Calculated properties

* Sn2Ge2Si3 (R3m), -1.6% biaxial strain in the (0001) plane: r2SCAN theoretical bandgap energy 0.00 eV
* Sr2HgSn (Pm-3m): HSE06 theoretical bandgap energy 0.00 eV
* Lu6O3N2 (C2/m), biaxially strained by +0.75% in the (100) plane: PBEsol theoretical bandgap energy 0.00 eV
* NbRu2Al (P4/mmm), -1% biaxial strain in the (100) plane: LDA theoretical bandgap energy 0.00 eV